Simulation summary

amorphous InGaZnO4 (cooled at 270 K/ps), In atom (neighbours O at 2.10, 2.10, 2.13 and 2.14 Å; H at 2.06 Å; nearest metal Zn at 3.05 Å; 2.06 Å from the defect) at interstitial H (charge 0; as H on metal; nearest metals Zn at 1.8 Å, In at 2.1 Å, In at 2.7 Å, Ga at 3.2 Å and In at 3.5 Å) by HSE06 on r2SCAN geometries (remark: a learned potential made the glass; the structure isn't a minimum in HSE06; this form is never the stable one in HSE06) -> net s spin on the atom (in its PAW sphere) -0.013 electrons, net p spin on the atom (in its PAW sphere) 0.006 electrons, net d spin on the atom (in its PAW sphere) 0.019 electrons